- amorphous hafnium barium aluminum oxide (Ba/(Hf+Ba+Al) = 0.32, Al/(Hf+Ba+Al) = 0.16): r²SCAN+rVV10 (remark: a learned potential made the glass; this method failed its lab check; its conductivities tend to be low) AF thermal conductivity at 300 K 0.571 W/m-K, α(300 K) 0.275 mm²/s
- a-Ge–P–Te–Se (10 at.% Ge, 5 at.% P, 7 at.% Te and 78 at.% Se): r²SCAN+rVV10 (remark: a learned potential made the glass; this method failed its lab check; its conductivities tend to be low) AF thermal conductivity at 300 K 0.127 W/m-K, α(300 K) 0.0997 mm²/s
- amorphous zinc germanium indium oxide (Ge/(Zn+Ge+In) = 0.19, In/(Zn+Ge+In) = 0.13): r²SCAN+rVV10 (remark: a learned potential made the glass; this method failed its lab check; its conductivities tend to be low) AF thermal conductivity at 300 K 0.701 W/m-K, α(300 K) 0.270 mm²/s
- amorphous Zn73Sn22In5 oxide: r²SCAN+rVV10 (remark: a learned potential made the glass; this method failed its lab check; its conductivities tend to be low) AF thermal conductivity at 300 K 0.791 W/m-K, α(300 K) 0.297 mm²/s
- a-Ge–As–P–Te (36 at.% Ge, 27 at.% As, 7 at.% P and 30 at.% Te): r²SCAN+rVV10 (remark: a learned potential made the glass; this method failed its lab check; its conductivities tend to be low) AF thermal conductivity at 300 K 0.163 W/m-K, α(300 K) 0.116 mm²/s
- amorphous hafnium silicon yttrium lanthanum oxide (Si/(Hf+Si+Y+La) = 0.24, Y/(Hf+Si+Y+La) = 0.19, La/(Hf+Si+Y+La) = 0.06): r²SCAN+rVV10 (remark: a learned potential made the glass; this method failed its lab check; its conductivities tend to be low) AF thermal conductivity at 300 K 0.729 W/m-K, α(300 K) 0.312 mm²/s
- amorphous magnesium aluminum hafnium oxide (Al/(Mg+Al+Hf) = 0.37, Hf/(Mg+Al+Hf) = 0.24): r²SCAN+rVV10 (remark: a learned potential made the glass; this method failed its lab check; its conductivities tend to be low) AF thermal conductivity at 300 K 1.05 W/m-K, α(300 K) 0.409 mm²/s
- amorphous Ge36Sb32Te32: r²SCAN+rVV10 (remark: a learned potential made the glass; this method failed its lab check; its conductivities tend to be low) AF thermal conductivity at 300 K 0.160 W/m-K, α(300 K) 0.124 mm²/s
- a-Si0.221B0.324N0.456:H (32 at.% H, density 2.492 g/cm³): r²SCAN+rVV10 (remark: a learned potential made the glass; this method failed its lab check; its conductivities tend to be low) AF thermal conductivity at 300 K 1.12 W/m-K, α(300 K) 0.509 mm²/s
- a-ZrAlSrLaON (25.9 at.% Zr, 6.9 at.% Al, 5.7 at.% Sr, 2 at.% La, 36.9 at.% O and 22.6 at.% N): r²SCAN+rVV10 (remark: a learned potential made the glass; this method failed its lab check; its conductivities tend to be low) AF thermal conductivity at 300 K 0.838 W/m-K, α(300 K) 0.375 mm²/s
- amorphous yttrium aluminum zirconium hafnium oxide (Al/(Y+Al+Zr+Hf) = 0.11, Zr/(Y+Al+Zr+Hf) = 0.1, Hf/(Y+Al+Zr+Hf) = 0.09): r²SCAN+rVV10 (remark: a learned potential made the glass; this method failed its lab check; its conductivities tend to be low) AF thermal conductivity at 300 K 0.897 W/m-K, α(300 K) 0.379 mm²/s
- amorphous silicon zinc oxide (Zn/(Si+Zn) = 0.06): r²SCAN+rVV10 (remark: a learned potential made the glass; the cells have voids; this method failed its lab check; its conductivities tend to be low) AF thermal conductivity at 300 K 0.889 W/m-K, α(300 K) 0.536 mm²/s
- amorphous tin indium silicon zinc oxide (In/(Sn+In+Si+Zn) = 0.2, Si/(Sn+In+Si+Zn) = 0.14, Zn/(Sn+In+Si+Zn) = 0.09): r²SCAN+rVV10 (remark: a learned potential made the glass; this method failed its lab check; its conductivities tend to be low) AF thermal conductivity at 300 K 0.726 W/m-K, α(300 K) 0.305 mm²/s
- amorphous zirconium hafnium yttrium titanium oxide (Hf/(Zr+Hf+Y+Ti) = 0.29, Y/(Zr+Hf+Y+Ti) = 0.19, Ti/(Zr+Hf+Y+Ti) = 0.05): r²SCAN+rVV10 (remark: a learned potential made the glass; this method failed its lab check; its conductivities tend to be low) AF thermal conductivity at 300 K 0.947 W/m-K, α(300 K) 0.373 mm²/s
- a-B0.63N0.37:H (27 at.% H, density 2.744 g/cm³): r²SCAN+rVV10 (remark: a learned potential made the glass; the glass is under strong stress; this method failed its lab check; its conductivities tend to be low) AF thermal conductivity at 300 K 1.88 W/m-K, α(300 K) 0.768 mm²/s
- amorphous Hf94Nb6 oxide: r²SCAN+rVV10 (remark: a learned potential made the glass; this method failed its lab check; its conductivities tend to be low) AF thermal conductivity at 300 K 0.879 W/m-K, α(300 K) 0.341 mm²/s
- amorphous Zr94Hf6 oxide: r²SCAN+rVV10 (remark: a learned potential made the glass; this method failed its lab check; its conductivities tend to be low) AF thermal conductivity at 300 K 1.05 W/m-K, α(300 K) 0.413 mm²/s
- amorphous hafnium silicon oxide (Hf0.55Si0.45O2): r²SCAN+rVV10 (remark: a learned potential made the glass; this method failed its lab check; its conductivities tend to be low) AF thermal conductivity at 300 K 0.605 W/m-K, α(300 K) 0.287 mm²/s
- a-Ge–Te–Se (13 at.% Ge, 37 at.% Te and 50 at.% Se): r²SCAN+rVV10 (remark: a learned potential made the glass; this method failed its lab check; its conductivities tend to be low) AF thermal conductivity at 300 K 0.130 W/m-K, α(300 K) 0.107 mm²/s
- amorphous aluminum magnesium hafnium oxide (Mg/(Al+Mg+Hf) = 0.24, Hf/(Al+Mg+Hf) = 0.06): r²SCAN+rVV10 (remark: a learned potential made the glass; this method failed its lab check; its conductivities tend to be low) AF thermal conductivity at 300 K 1.38 W/m-K, α(300 K) 0.548 mm²/s
- a-Sn-In-O (cation ratio Sn:In = 60:40): r²SCAN+rVV10 (remark: a learned potential made the glass; this method failed its lab check; its conductivities tend to be low) AF thermal conductivity at 300 K 0.787 W/m-K, α(300 K) 0.322 mm²/s
- amorphous Sb20Te80: r²SCAN+rVV10 (remark: a learned potential made the glass; this method failed its lab check; its conductivities tend to be low) AF thermal conductivity at 300 K 0.162 W/m-K, α(300 K) 0.143 mm²/s
- a-Ge–Si–Te–Se (15 at.% Ge, 21 at.% Si, 56 at.% Te and 8 at.% Se): r²SCAN+rVV10 (remark: a learned potential made the glass; this method failed its lab check; its conductivities tend to be low) AF thermal conductivity at 300 K 0.123 W/m-K, α(300 K) 0.106 mm²/s
- a-HfAlON (24.1 at.% Hf, 16 at.% Al, 35.3 at.% O and 24.6 at.% N): r²SCAN+rVV10 (remark: a learned potential made the glass; this method failed its lab check; its conductivities tend to be low) AF thermal conductivity at 300 K 0.779 W/m-K, α(300 K) 0.320 mm²/s
- amorphous tantalum germanium tellurium oxide (Te/(Ta+Ge+Te) = 0.24, Ge/(Ta+Ge+Te) = 0.05): r²SCAN+rVV10 (remark: a learned potential made the glass; this method failed its lab check; its conductivities tend to be low) AF thermal conductivity at 300 K 0.610 W/m-K, α(300 K) 0.286 mm²/s
- a-In-Ga-Zn-O (cation ratio In:Ga:Zn = 44:28:28): r²SCAN+rVV10 (remark: a learned potential made the glass; this method failed its lab check; its conductivities tend to be low) AF thermal conductivity at 300 K 0.793 W/m-K, α(300 K) 0.308 mm²/s
- a-As–Te–Se (49 at.% As, 30 at.% Te and 21 at.% Se): r²SCAN+rVV10 (remark: a learned potential made the glass; this method failed its lab check; its conductivities tend to be low) AF thermal conductivity at 300 K 0.130 W/m-K, α(300 K) 0.100 mm²/s
- a-SiAlON (31.6 at.% Si, 7.9 at.% Al, 31.5 at.% O and 29 at.% N): r²SCAN+rVV10 (remark: a learned potential made the glass; this method failed its lab check; its conductivities tend to be low) AF thermal conductivity at 300 K 1.18 W/m-K, α(300 K) 0.577 mm²/s
- a-AlHfON (21.4 at.% Al, 16.8 at.% Hf, 53.7 at.% O and 8 at.% N): r²SCAN+rVV10 (remark: a learned potential made the glass; this method failed its lab check; its conductivities tend to be low) AF thermal conductivity at 300 K 0.895 W/m-K, α(300 K) 0.358 mm²/s
- a-Sn-Zn-O (cation ratio Sn:Zn = 58:42): r²SCAN+rVV10 (remark: a learned potential made the glass; this method failed its lab check; its conductivities tend to be low) AF thermal conductivity at 300 K 0.835 W/m-K, α(300 K) 0.321 mm²/s
- a-Si0.832N0.168:H (5 at.% H, density 2.418 g/cm³): r²SCAN+rVV10 (remark: a learned potential made the glass; this method failed its lab check; its conductivities tend to be low) AF thermal conductivity at 300 K 0.751 W/m-K, α(300 K) 0.422 mm²/s
- a-In-Zn-O (cation ratio In:Zn = 64:36): r²SCAN+rVV10 (remark: a learned potential made the glass; this method failed its lab check; its conductivities tend to be low) AF thermal conductivity at 300 K 0.824 W/m-K, α(300 K) 0.319 mm²/s